a bilayer of PtSSe (S-Pt-Se from the bottom) on ZrS2 in AbC CbA stacking, sites lettered from the bottom, anions in capitals, strained to a common lattice; rev-vdW-DF2 (remark: not checked against measurements; sensitive to the choice of valence shells); energy referenced to the AbC AcB stacking order: 80.77 meV per unit cell; van der Waals gap (distance between facing atomic planes): 3.487 Å
SnSSe-on-ZrSe₂ heterobilayer at a fractional upper-layer shift of 5/6 of the long unit-cell diagonal from the AbC CbA registry, SnSSe ordered Se-Sn-S bottom to top, site labels read bottom to top with capitals for anions, layers strained to one common lattice, AbC AcB stacking at 1/3; r²SCAN+rVV10 (remark: not checked against measurements); energy referenced to the AbC AcB stacking order: 52.28 meV per unit cell; van der Waals gap (distance between facing atomic planes): 3.502 Å; potential step (top vacuum minus bottom vacuum): -246.9 mV